BaAs2P in C2/m / r²SCAN with spin–orbit coupling / valence spin splitting: 0.00 meV / valence spin splitting coefficient α: 0.00 eV Å / conduction spin splitting: 0.00 meV / conduction spin splitting coefficient α: 0.00 eV Å
HfBa2SeS3 in Immm / r²SCAN with spin–orbit coupling / valence spin splitting: 0.00 meV / valence spin splitting coefficient α: 0.00 eV Å / conduction spin splitting: 0.00 meV / conduction spin splitting coefficient α: 0.00 eV Å
C16H11N5S2 in P-1 / r²SCAN with spin–orbit coupling / valence spin splitting: 0.00 meV / valence spin splitting coefficient α: 0.00 eV Å / conduction spin splitting: 0.00 meV / conduction spin splitting coefficient α: 0.00 eV Å
Cu2CeP2 in P-3m1 / r²SCAN with spin–orbit coupling / valence spin splitting: 0.00 meV / valence spin splitting coefficient α: 0.00 eV Å / conduction spin splitting: 0.00 meV / conduction spin splitting coefficient α: 0.00 eV Å
NaCuTe in P4/nmm / r²SCAN with spin–orbit coupling / valence spin splitting: 0.00 meV / valence spin splitting coefficient α: 0.00 eV Å / conduction spin splitting: 0.00 meV / conduction spin splitting coefficient α: 0.00 eV Å
YbH2 in Pnma / r²SCAN with spin–orbit coupling / valence spin splitting: 0.00 meV / valence spin splitting coefficient α: 0.00 eV Å / conduction spin splitting: 0.00 meV / conduction spin splitting coefficient α: 0.00 eV Å
ordered NaTa0.5Nb0.5N2 in P2/m / r²SCAN with spin–orbit coupling / valence spin splitting: 0.00 meV / valence spin splitting coefficient α: 0.00 eV Å / conduction spin splitting: 0.00 meV / conduction spin splitting coefficient α: 0.00 eV Å
elpasolite BiAgCs2Cl6 / r²SCAN with spin–orbit coupling / valence spin splitting: 0.00 meV / valence spin splitting coefficient α: 0.00 eV Å / conduction spin splitting: 0.00 meV / conduction spin splitting coefficient α: 0.00 eV Å
C13H8Br2INO in P-1 / r²SCAN with spin–orbit coupling / valence spin splitting: 0.00 meV / valence spin splitting coefficient α: 0.00 eV Å / conduction spin splitting: 0.00 meV / conduction spin splitting coefficient α: 0.00 eV Å
orthorhombic perovskite HfSrO3 in Pnma / r²SCAN with spin–orbit coupling / valence spin splitting: 0.00 meV / valence spin splitting coefficient α: 0.00 eV Å / conduction split off energy: 0.25 eV / conduction spin splitting: 0.00 meV / conduction spin splitting coefficient α: 0.00 eV Å
RhAg2KF6 in R-3 / r²SCAN with spin–orbit coupling / valence spin splitting: 0.00 meV / valence spin splitting coefficient α: 0.00 eV Å / conduction spin splitting: 0.00 meV / conduction spin splitting coefficient α: 0.00 eV Å
C20H24N2 in P-1 / r²SCAN with spin–orbit coupling / valence spin splitting: 0.00 meV / valence spin splitting coefficient α: 0.00 eV Å / conduction spin splitting: 0.00 meV / conduction spin splitting coefficient α: 0.00 eV Å
C2H5O3Re in P2_1/c / r²SCAN with spin–orbit coupling / valence spin splitting: 0.00 meV / valence spin splitting coefficient α: 0.00 eV Å / conduction spin splitting: 0.00 meV / conduction spin splitting coefficient α: 0.00 eV Å
In2Cd3Br8 in C2/m / r²SCAN with spin–orbit coupling / valence spin splitting: 0.00 meV / valence spin splitting coefficient α: 0.00 eV Å / conduction spin splitting: 0.00 meV / conduction spin splitting coefficient α: 0.00 eV Å
Al2GaCsCl8 in R-3 / r²SCAN with spin–orbit coupling / valence spin splitting: 0.00 meV / valence spin splitting coefficient α: 0.00 eV Å / conduction spin splitting: 0.00 meV / conduction spin splitting coefficient α: 0.00 eV Å
SrPtH2Cl8 in P-1 / r²SCAN with spin–orbit coupling / valence spin splitting: 0.00 meV / valence spin splitting coefficient α: 0.00 eV Å / conduction spin splitting: 0.00 meV / conduction spin splitting coefficient α: 0.00 eV Å